Computed values

* rocksalt-structured Zn$_{0.67}$Mg$_{0.33}$O with substitutional Sc (12.5% of cation sites) and charge-compensating cation vacancies (6.25% of cation sites), cell and ions relaxed to zero stress, single Zn$_{23}$Mg$_{16}$Sc$_6$O$_{48}$ SQS cell: r²SCAN+rVV10 ECN of Zn 5.5, mean bond distance of Zn to its bonded neighbours 2.106 Å, ECN of Mg 5.9, mean bond distance of Mg to its bonded neighbours 2.104 Å, ECN of Sc 5.8, mean bond distance of Sc to its bonded neighbours 2.101 Å
* layered hexagonal ZnO co-doped with 8.33 cat% Li and 8.33 cat% Sc, held flat, cell and ions relaxed to zero stress, single Zn$_{40}$Li$_4$Sc$_4$O$_{48}$ SQS cell: r²SCAN+rVV10 ECN of Zn 4.4, mean bond distance of Zn to its bonded neighbours 2.021 Å, ECN of Li 4.1, mean bond distance of Li to its bonded neighbours 2.035 Å, ECN of Sc 4.7, mean bond distance of Sc to its bonded neighbours 2.032 Å